formula	functional	remark	thermochemical threshold energy at 0 K [eV]
dipolar dissociation (DD) channel e⁻ + IrH₂Cl₂ → H⁻ + [IrHCl₂]⁺ + e⁻ (gas phase)	CCSD(T)//ωB97X-D3(BJ)	not checked against measurements	11.74
gas-phase ion-pair formation e⁻ + Si(CH2SiMe3)Cl3 → SiCl3⁻ + CH2SiMe3⁺ (rearranged) + e⁻	r2SCAN-D4//ωB97X-D3(BJ)	not checked against measurements	7.59
gas-phase dissociative electron attachment e⁻ + HfEt → Hf + C2H5⁻	r2SCAN-D4//ωB97X-D3(BJ)	not checked against measurements; an atom's spin-orbit lowering may be too small	3.05
Cl⁻ + Co channel in DEA to gaseous CoCl	r2SCAN-D4//ωB97X-D3(BJ)	not checked against measurements; the double hybrid and the other functionals disagree	0.39